DFT-LDA predicts that monoclinic Si₄N₅ in C2/m (compare: mixture) has a volume in LDA of 11.03 Å³ per atom and a formation energy in LDA of -1.323 eV per atom.
DFT-LDA predicts that Hf4TlGaPbN2 in Pmn21 (compare: mixture) has a volume in LDA of 16.85 Å³ per atom and a formation energy in LDA of -1.068 eV per atom.
DFT-LDA predicts that trigonal Pt₂Ni in P3̄m1 (compare: elements) has a volume in LDA of 13.38 Å³ per atom, a formation energy in LDA of -0.021 eV per atom and a largest moment on an atom in LDA of 0.54 μB.
DFT-LDA predicts that TiWMn2 in Fm-3m (compare: elements) has a volume in LDA of 12.45 Å³ per atom and a formation energy in LDA of -0.236 eV per atom.
DFT-LDA gives rhombohedral Pt₇Ti₆Ge₃As₄ in R3 (compare: mixture) a volume in LDA of 17.65 Å³ per atom and a formation energy in LDA of -0.789 eV per atom.
DFT-LDA predicts that monoclinic CuY₈Sr₃F₃₂ in Cm (compare: mixture) has a volume in LDA of 12.74 Å³ per atom, a formation energy in LDA of -4.144 eV per atom and a largest moment on an atom in LDA of 0.67 μB.
DFT-LDA predicts that monoclinic V₃NbO₁₀ in P2₁ (compare: mixture) has a volume in LDA of 14.77 Å³ per atom and a formation energy in LDA of -2.650 eV per atom.
DFT-LDA gives monoclinic Rh₆Pt₃Se₁₆ in P2/m (compare: mixture) a volume in LDA of 19.07 Å³ per atom and a formation energy in LDA of -0.404 eV per atom.
DFT-LDA predicts that rhombohedral InScTe₂ in R3̄m (compare: mixture) has a volume in LDA of 27.95 Å³ per atom and a formation energy in LDA of -0.847 eV per atom.
Measurements on PbB2O4 (phase not stated) find a formation enthalpy of -1556 kJ/mol, or -2.304 eV/atom (298 K). DFT-LDA predicts that orthorhombic PbB₂O₄ in Pbcn (compare: mixture) has a volume in LDA of 11.86 Å³ per atom and a formation energy in LDA of -2.330 eV per atom.
DFT-LDA gives cubic AlLa₃ in Pm3̄m (compare: structure) a volume in LDA of 28.16 Å³ per atom and a formation energy in LDA of -0.199 eV per atom.